Simulation summary

| formula | space group | experimental value | theory | D_calc [g/cm³] | E_compound − E_competing phases [meV/atom] | crystal binding energy relative to isolated atoms [eV per atom] |
|---|---|---|---|---|---|---|
| Cs2NaLaBr6 | I4/m | Cs2NaLaBr6 (phase not stated): density = 3.9 g/cm³ (Ce-doped) | r2SCAN+rVV10 | 4.04 | 17 | 3.69 |